Simulation summary

1. isolated slab with 6 metal-atom layers built from bulk ferroelectric Pca21 ZrO$_2$ in the (001) orientation, polarization along c, per 27 Å² cell: 1 H$_2$O on each side, 1 H⁺ removed from the positive side and added to the negative side: LDA on r²SCAN+rVV10 geometries (remark: not checked against measurements; rough, as the bare film leaves this phase) total adsorption energy E$_{ads}$ of H$_2$O per cell, referenced to the clean film (negative = exothermic) -3.604 eV
2. isolated slab with 12 metal-atom layers built from bulk ferroelectric Pca21 HfO$_2$ in the (101) orientation, c as the polar axis, 1×2 slab, 1 O²⁻ removed from the negative side and placed on the positive side in each 73 Å² cell: PBEsol on r²SCAN+rVV10 geometries (remark: not checked against measurements; the bare film is only metastable) energy change relative to the bare film per pair of surface charges added (negative = favorable) -2.966 eV